Simulation summary

Q: What does ωB97X-D3(BJ) give for the gas-phase protonolysis TS for In(CH3)F2 + HF → InF3 + CH4 (singlet path)?
A: The magnitude of the imaginary frequency is 1212 cm-1 and the total Hirshfeld charge on the first reactant's atoms is 0.13 e.

Task: estimate the ωB97X-D3(BJ) result for the transition state of the gas-phase protolysis Rh(C2H4)2Cp + PH3 → Rh(C2H4)2(PH2) + CpH (singlet path).
Answer: magnitude of the imaginary frequency 1159 cm-1 and total Hirshfeld charge on the first reactant's atoms 0.00 e

Q: What does ωB97X-D3(BJ) give for the gas-phase protonolysis TS for BCl3 + HBr → BBrCl2 + HCl (singlet path)?
A: The magnitude of the imaginary frequency is 902 cm-1 and the total Hirshfeld charge on the first reactant's atoms is -0.11 e.

Q: What does ωB97X-D3(BJ) give for the activated complex in the gas-phase protolytic reaction TaI5 + HN(CH3)2 → Ta(N(CH3)2)I4 + HI (singlet path, step 2 of 2)?
A: The magnitude of the imaginary frequency is 690 cm-1 and the total Hirshfeld charge on the first reactant's atoms is -0.05 e.

Q: What does B3LYP-D4/C-PCM give for the transition state in the aqueous cleavage of the Nb-N bond of NbO(OH)2-NHNbO(OH)2 (a cluster model of the oxidised surface of a nitride of Nb) by water (3 further explicit waters, in pure water, hydrolysis; at this point: Nb-N breaks)?
A: The magnitude of the imaginary frequency is 42 cm-1.

Q: What does ωB97X-D3(BJ) give for the TS for the homogeneous vapor-phase exchange of ligands that converts RhCl(CO)2 and SiF4 into RhF(CO)2 and SiClF3 (singlet path, step 1 of 2)?
A: The magnitude of the imaginary frequency is 60 cm-1 and the total Hirshfeld charge on the first reactant's atoms is 0.24 e.